Calculations on K5 Na1 O3 (C2/m, No. 12) with r2SCAN yield a main component Vzz of the EFG tensor at Na of 3.25 ×10²¹ V/m², a ηQ(Na) of 0.26, an absolute value of the nuclear quadrupole coupling constant of sodium of 8.17 MHz and a highest nuclear quadrupole resonance frequency of sodium of 4.13 MHz.
Calculations on CdSbAt (P21/m) with r2SCAN+rVV10 yield an intralayer electron effective mass of 0.16 m_e, a density of states effective mass for electrons of 0.18 m_e, an effective conduction band density of states (300 K) of 1.9e+18 cm^-3, a ΔE to next CB of 0.84 eV, a hole effective mass of 0.63 m_e and an in-plane hole effective mass m*h,∥ of 0.44 m_e.
With r2SCAN+rVV10, we obtain for C14H12FNO2 (Pc) a density of states effective mass for electrons of 15 m_e, an effective conduction band density of states (300 K) of 1.5e+21 cm^-3, a ΔE to next CB of 0.00 eV, a hole effective mass of 14 m_e, a valence-band density-of-states effective mass of 9.1 m_e and a NV (300 K) of 6.9e+20 cm^-3.
With r2SCAN+rVV10, we obtain for Br6 Li2 Rb1 Y1 (R3, No. 146) a conduction-band effective mass of 9.10 m_e.
Calculations on Cr4SbSe8 (R-3m) with r2SCAN yield a DOS(EF) of 0.40 per eV per atom.
Calculations on cubic perovskite CsCaCl3 (Pm-3m) with r2SCAN+rVV10 shifted to the HSE06 gap yield a direct absorption edge (α = 10 μm⁻¹) of 7.34 eV, a direct absorption coefficient at 589 nm of 0.00 per μm and a limiting efficiency of a 0.5-micrometre-thick solar cell based on the direct absorption spectrum of 0.0 %.
Calculations on Si1 Sr2 Zn3 (Fmmm, No. 69) with r2SCAN yield a bulk resistivity times mean free path along the axis where the product is largest of 79.4 ×10⁻¹⁶ Ω m².
With r2SCAN, we obtain for H1 Li2 P1 Sr1 (Cmcm, No. 63) a minimum lithium–hydrogen bond distance d_min of 1.92 Å, a minimum lithium–phosphorus bond distance d_min of 2.51 Å and a minimum strontium–hydrogen bond distance d_min of 2.82 Å.
Calculations on Al1 Cu1 Ge2 Sr1 (I-4m2, No. 119) with r2SCAN yield an average volume per atom of 19.6 Å3/atom.
With r2SCAN, we obtain for Hf2 In1 Zn2 (Cmmm, No. 65) a bulk resistivity times mean free path along the axis where the product is largest of 21.7 ×10⁻¹⁶ Ω m².
With r2SCAN+rVV10, we obtain for Ba3 Br5 Cl1 (C2/c, No. 15) a number of electrons in occupied 5p states per Ba atom of 6.0, a normalized first moment of the occupied Ba 5p projected density of states about the VBM of -11.08 eV, a number of electrons in occupied 4p states per Br atom of 5.8, a normalized first moment of the occupied Br 4p projected density of states about the VBM of -1.09 eV, a number of electrons in occupied 3p states per Cl atom of 5.8 and a normalized first moment of the occupied Cl 3p projected density of states about the VBM of -1.48 eV.
With r2SCAN, we obtain for Al3 Pt4 Ti1 (Pmma, No. 51) a computed E_gap with SO coupling of 0.00 eV.
With r2SCAN, we obtain for Ag2 Sb1 Se4 Y1 (P2/m, No. 10) a VB1–VB2 splitting of 0.92 eV.
Calculations on C32H26Mn2N4O10 (P-1, No. 2) with r2SCAN+rVV10 yield a band gap pressure coefficient of -134 meV/GPa, a computed band gap volume deformation potential of 2.53 eV, a computed dE_g^dir/d ln V of 2.40 eV, a log-log slope of magnetic moment versus volume of 0.00 and a bulk modulus (K) of 18.8 GPa.
With r2SCAN, we obtain for Ge1 Pt2 Y1 (Pnma, No. 62) a reflectivity at 450 nm of 49 %, a reflectivity at 550 nm of 53 %, a reflectivity at 633 nm of 54 % and a reflectivity at 650 nm of 53 %.
Calculations on Cd3 Mg1 Se4 (P-43m, No. 215) with GW (G0W0 from r2SCAN) yield a computed energy band gap of 2.38 eV.